Calculated properties

formula  space group  system  theory  remark  result  lab value
ordered Sn0.75Ge0.25O2  C2/m  +2% biaxial strain in the (001) plane  PBE  -  directional harmonic mean hole mass ⟨1/m_h*⟩⁻¹ 2.058 m₀  -
Ge2O3  P21/c  -  r2SCAN  -  directional harmonic mean hole mass ⟨1/m_h*⟩⁻¹ 1.723 m₀  -
LaYTa2O8  C2  -  r2SCAN  -  directional harmonic mean hole mass ⟨1/m_h*⟩⁻¹ 1.962 m₀; G_H 67.60 GPa; Hill-averaged Young's modulus 176.3 GPa; polycrystalline Poisson's ratio ν (Hill average) 0.304; v_L (polycrystal) 5.617 km/s  -
GeHfO4  P21  -  r2SCAN  doubtful  directional harmonic mean hole mass ⟨1/m_h*⟩⁻¹ 3.024 m₀  -
21R-SiC  R3m  -0.75% uniaxial strain along [0001]  PBEsol  -  directional harmonic mean hole mass ⟨1/m_h*⟩⁻¹ 0.629 m₀; elastic strain energy 0.997 meV/atom; σ (uniaxial, tension positive) -4.065 GPa  unstrained SiC (4H, P63mc): hole mass = 1 m_e (density-of-states)
ordered AlAs0.75Sb0.25  Cm  +4.5% biaxial strain in the (010) plane, other dimensions held  PBEsol  -  directional harmonic mean hole mass ⟨1/m_h*⟩⁻¹ 0.147 m₀; elastic strain energy 44.69 meV/atom; mean in-plane normal stress in the tension-positive convention 5.971 GPa  -
Mg5S2Se2Te  R3m  -  LDA  -  directional harmonic mean hole mass ⟨1/m_h*⟩⁻¹ 0.466 m₀  -
YScSi2O7  C2  -  PBEsol  -  directional harmonic mean hole mass ⟨1/m_h*⟩⁻¹ 2.276 m₀  -
kyanite (Al2SiO5)  P-1  -1.5% uniaxial strain along [001]  r2SCAN  -  directional harmonic mean hole mass ⟨1/m_h*⟩⁻¹ 2.469 m₀; elastic strain energy 2.297 meV/atom; σ (uniaxial, tension positive) -5.000 GPa  -
ScGaO3  C2/m  +3.38% shear strain between [001] and [010]  LDA  doubtful  directional harmonic mean hole mass ⟨1/m_h*⟩⁻¹ 1.350 m₀  -
CdZn4SSe4  Imm2  +2.4% shear strain between [001] and [100]  r2SCAN  -  directional harmonic mean hole mass ⟨1/m_h*⟩⁻¹ 0.309 m₀; elastic strain energy 1.520 meV/atom; τ 0.881 GPa  -
Li2InBiS4  C2/m  -  vdW-DF  -  directional harmonic mean hole mass ⟨1/m_h*⟩⁻¹ 0.684 m₀  -
Al2B3N3P2  Cm  -  PBE  -  directional harmonic mean hole mass ⟨1/m_h*⟩⁻¹ 0.439 m₀  -
WMo2S6  P3m1  -2% uniaxial strain along [11-20]  PBEsol  -  directional harmonic mean hole mass ⟨1/m_h*⟩⁻¹ 0.694 m₀  -
ordered Na0.6Li0.4F  R-3m  -  PBEsol  doubtful  directional harmonic mean hole mass ⟨1/m_h*⟩⁻¹ 3.008 m₀  -
BaPbZr2O6  P4/mmm  -1.5% uniaxial strain along [110]  PBEsol  doubtful  directional harmonic mean hole mass ⟨1/m_h*⟩⁻¹ 1.496 m₀  -
CdZnW2O8  P2  +3% biaxial strain in the (100) plane  mBJ  doubtful  directional harmonic mean hole mass ⟨1/m_h*⟩⁻¹ 1.397 m₀  -
TaNbO5  P2/m  +2.4% biaxial strain in the (001) plane, other dimensions held  optB88-vdW  doubtful  directional harmonic mean hole mass ⟨1/m_h*⟩⁻¹ 4.707 m₀  -
ordered In0.25Ga0.75N  Pc  -  GLLB-SC  -  directional harmonic mean hole mass ⟨1/m_h*⟩⁻¹ 0.434 m₀  -
ordered W0.5Mo0.5O3  P4212  -  r2SCAN  doubtful  directional harmonic mean hole mass ⟨1/m_h*⟩⁻¹ 8.359 m₀  -
In2GaP3  Imm2  +0.8% uniaxial strain along [010]  PBE  -  directional harmonic mean hole mass ⟨1/m_h*⟩⁻¹ 0.161 m₀  -
Sc2InGaO6  P-3m1  -1.5% uniaxial strain along [11-20]  PBEsol  -  directional harmonic mean hole mass ⟨1/m_h*⟩⁻¹ 0.647 m₀  -
Mg2ZnO3  P-3m1  +1% biaxial strain in the (11-20) plane  PBEsol+D3  -  directional harmonic mean hole mass ⟨1/m_h*⟩⁻¹ 1.065 m₀  -
tetragonal Ruddlesden-Popper Sr3Hf2O7  -  -1.6% biaxial strain in the (001) plane  PBE  -  directional harmonic mean hole mass ⟨1/m_h*⟩⁻¹ 1.439 m₀; elastic strain energy 7.516 meV/atom; mean in-plane normal stress in the tension-positive convention -5.176 GPa  -